Computed values

Formula  Symmetry  Theory  v_t (polycrystal) [km/s]  θ_D from elastic constants [K]
Al5NPAs3  Cm  PET-OMat-S (machine-learned potential)  3.730  456.8
Hg4Zn4Se3S5  P1  Stillinger-Weber (force field)  2.035  237.2
IrPt5Ni3  P31m  DFT-PBEsol  2.423  338.6
CoIr2NiSi2  I-4  PET-OMat-S (machine-learned potential)  2.255  315.0
Sr2TlInBr5Cl  P1  MACE-MPA-0 (machine-learned potential)  1.181  116.0
Pt3GeSe4Te4  Cm  rVV10  1.762  200.7
scandium(III) phosphate (ScPO4)  Cmmm  DFT-PBEsol  5.591  873.1
Ca2AlGaO5  Cm  DFT-PBEsol  3.986  583.1
GaAlPN  Pmm2  DFT-PBEsol  4.063  545.3
Ta3NbRu4  Imm2  PET-OMAD-S (machine-learned potential)  2.123  286.7
BeZnTeSe  Cc  PET-MAD-S 1.6 (machine-learned potential)  2.635  308.4
Ba4Mg3ZnGe4  I-42m  SevenNet-l3i5 (machine-learned potential)  1.774  190.4
InGa3S4  Pm  PET-OMAD-S (machine-learned potential)  2.121  251.9
Hf5Co3  P4/mmm  DFT-PBEsol  2.106  275.8
NaAgTe  Cmme  DFT (LDA)  1.340  147.1
Mg2Cd3ZnS6  C222  DFT-PBEsol  2.251  265.3